## cubic zinc telluride (ZnTe) in F$\bar{4}$3m, in tension along [100], other stresses relaxed
r2SCAN results
distance between the Zn-Te neighbours that the load stretches most (at 27.5% tensile strain): 2.817 Å